With PBEsol ΔSCF on r2SCAN+rVV10 geometries, we obtain for a surface Ta atom (bonded to 10 Ta, and to S of the adsorbate; 0.1 Å above the adsorbate-free surface's top heavy atom; one of 2 alike) beside intact adsorbed EtSH on bare Ta(110) surface (coverage = 0.81/nm2) (remark: its lab check passed, but had no case like this; at best metastable, as a reacted form is lower) an EB(Ta 4f7/2) (EF = 0, calibrated to one experimental line) of 21.93 eV and a Ta 4f7/2 binding energy shift relative to the substrate peak of 0.37 eV.